DFT results

[DFT (PBEsol)] rhombohedral ZrSiC2 (No. 160) (remark: doubtful: the cell is unstable against strain in DFT): stiffness matrix element C11 = 284.0 GPa, stiffness matrix element C12 = 94.67 GPa, stiffness matrix element C13 = 96.92 GPa, stiffness matrix element C33 = 359.2 GPa, stiffness matrix element C44 = -17.09 GPa